diamond-cubic Ge, substitutional nitrogen dopant paired with a substitutional sulfur dopant, using measured cell parameters, net charge +1
functional: r2SCAN
remark: such values missed their lab check; one k-point can split like atoms by about 0.3 eV
initial-state Ge 2p core-level binding-energy shift relative to the perfect crystal, averaged over 3 atoms 2.7 Å from the defect center: 0.62 eV
initial-state Ge 2p core-level binding-energy shift relative to the perfect crystal, averaged over 3 atoms 3.3 Å from the defect center: 0.81 eV
initial-state Ge 2p core-level binding-energy shift relative to the perfect crystal, averaged over 5 atoms 4.0 Å from the defect center: 0.28 eV
initial-state Ge 2p core-level binding-energy shift relative to the perfect crystal, averaged over 3 atoms 4.9 Å from the defect center: 0.01 eV

zinc-blende GeSi (F-43m, No. 216), tin substituting for germanium paired with a missing silicon atom, atomically ordered alloy, defect with charge q = -2
functional: r2SCAN
remark: such values missed their lab check; one k-point can split like atoms by about 0.3 eV
initial-state Ge 2p BE shift vs. pristine bulk (one atom at 2.8 Å from the defect center, lower-valued of 2 distinct environments there): -0.86 eV
initial-state Ge 2p core-level binding energy shift relative to the pristine crystal, averaged over 2 atoms at 2.8 Å from the defect center (higher value of 2 inequivalent site types at that distance): -0.79 eV
initial-state Ge 2p core-level binding-energy shift relative to the perfect crystal, averaged over 2 atoms 4.7 Å from the defect center: -0.26 eV
initial-state Ge 2p core-level binding energy shift relative to the pristine crystal for an atom 4.8 Å from the defect center: -0.31 eV